Computed values

Formula	Symmetry	Case	Functional	Remark	Energy per atom referenced to the Fmm2-ordered phase with 57% unlike pairs [meV atom⁻¹]
Ir<sub>3</sub>Rh<sub>3</sub>Pt<sub>2</sub>Al<sub>8</sub>	Fmm2	ordering with Fmm2 symmetry, 71% of pairs unlike	MS1	doubtful: it includes the strain energy of another functional's geometry	-4.342